Computed values

Heusler Co2MnTi, double counting: fixed, bands: r2scan, kelvin: 600, wavelength: 5000 by r²SCAN+DMFT at 600 K with a fixed double counting, paramagnetic, from the conductivity under 0.5 eV -> DMFT plasma frequency from the optical conductivity below 0.5 eV 3.73 eV